Q: What does r2SCAN give for SrGaSn3 [C2/m]?
A: The optical reflectivity R at 450 nm is 64 %, the optical reflectivity R at 550 nm is 65 %, the optical reflectivity R at 633 nm is 65 % and the optical reflectivity R at 650 nm is 66 %.

Task: estimate the HSE06 result for tetragonal Ba$_2$MnNbO$_6$ [I4/mmm, #139].
Answer: theoretical bandgap energy 2.46 eV

Task: estimate the r2SCAN result for cubic Zr$_4$IrAu [F$\bar{4}$3m, #216].
Answer: Zr–Ir nearest-neighbor distance 2.67 Å and Zr–Au nearest-neighbor distance 2.88 Å

Q: What does r2SCAN give for orthorhombic Ag$_3$Au$_3$Ga$_2$ [Cmcm, #63]?
A: The Ga 4p orbital occupancy per atom is 2.5 and the occupied Ga 4p band center relative to the Fermi level is -3.80 eV.